{"compound": "PbCl2-type LaHO", "method": "PBE", "density [g/cc]": 5.79, "energy relative to competing phases [meV atom⁻¹]": 12, "cohesive energy per atom [eV/atom]": 5.40}
{"compound": "B7 C5 Li6", "space_group": "P-62m, #189", "method": "PBE", "bulk modulus B [GPa]": 140}
{"compound": "F1 N1 Ta1", "space_group": "P2_1/c, #14", "method": "r2SCAN", "formation energy from the elements [eV/atom]": -2.0}
{"compound": "Ta2Be3Sb", "space_group": "P63/mmc", "method": "r2SCAN", "density [g/cc]": 10.57, "cohesive energy per atom [eV/atom]": 5.07, "Fermi-level density of states [per eV per atom]": 0.27}